Computed values

Cl3H3NP (Cm, No. 8) / r2SCAN+D4 / D_calc 1.82 g cm⁻³ / E_hull (compound itself excluded from the hull) 129 meV/atom
FeGeHMn2O8 (Pm, No. 6) / r2SCAN / E_hull (compound itself excluded from the hull) 25 meV/atom
Ag2Na3Te10Tm5 (P-3m1, No. 164) / HSEsol (remark: 4f moments left out) / magnetic moment per atom 0.0 μ_B/atom
Th3O4TeSe (I4mm) / HSE06 / calculated band gap 1.7 eV
ClO4TaTh (C2/m, No. 12) / HSE06 / calculated smallest direct gap 5.66 eV
As6Fe2Os (Pnnm, No. 58) / r2SCAN / magnetic moment per atom 0.0 μ_B/atom
K2HfSe3 (Cmcm) / PBE / D_calc 4.12 g cm⁻³ / energy of cohesion 4.01 eV per atom
N2S3Br (P-1) / r2SCAN+D4 / magnetic moment per atom 0.0 μ_B/atom
Cd5F5K2Na3O5 (P4mm, No. 99) / HSE06 / calculated smallest direct gap 2.64 eV
lutetium oxysulphate (Lu2O2(SO4)) (C2/c, No. 15) / PBEsol, at 300 K with vibrations / atomic volume at 300 K with phonon contributions (PBEsol) 11.27 A^3/atom
AsMgNa (P4/nmm, No. 129) / rev-vdW-DF2 / magnetic moment per atom 0.0 μ_B/atom
Ni2Sn (Fd-3m) / r2SCAN / magnetic moment per atom 0.0 μ_B/atom